Computed values

formula & symmetry & method & remark & ΔE$_{mix}$ vs. P4/nmm BaTiN$_2$ and P4/nmm BaTiP$_2$ [meV atom⁻¹] \\
\hline
BaNPTi & P4/nmm & HSE06 & doubtful: it includes the strain energy of another functional's geometry & 152.3 \\